Calculated properties

r²SCAN gives an O atom (bonded to 1 In, 1 Ga and 2 Zn at 1.88 to 2.29 Å) in InGaZnO4 in a low-density amorphous state at 5.24 g/cm³ (defect-free, quenched sample 1) (remark: such values missed their lab check; a learned potential made the glass) a ¹⁷O QCC (C_Q) of 1.86 MHz and an electric-field-gradient (EFG) asymmetry η of 0.69.